According to r2SCAN meta-GGA, TaV2Ni6Hg3 [Cmmm] has a DOS within ~0.4 eV of EF of 0.796 states/eV per atom, a G_VRH of 55.83 GPa, a Young's modulus (Voigt–Reuss–Hill average) of 150.2 GPa, a Poisson's ratio (Hill) of 0.345, an aggregate compressional wave velocity VP of 4.402 km/s and a transverse wave speed cT in a polycrystalline solid of 2.139 km/s.
At the PET-OMat-S (machine-learned potential) level, Co6Mg3Al2Si [Immm, #71] shows a V/N of 12.2 Å^3/atom.